Formula; Symmetry; System; Theory; Density of electronic states g(E) within roughly 0.4 eV on either side of the Fermi level [states/eV per atom]; Strain energy E_s [meV/atom]; Stress along the uniaxial loading direction (positive for tension) [GPa]
trigonal Ag5Pb2O6; P-31m; [0001] axis strained uniaxially by -3.6%; r²SCAN; 0.100; 8.071; -4.438